Simulation summary

2H-carborundum [P63mc, hexagonal], wurtzite input cell by PBEsol (remark: doubtful: it includes the strain energy of another functional's geometry) -> energy relative to the R3m structure 2.97 meV/atom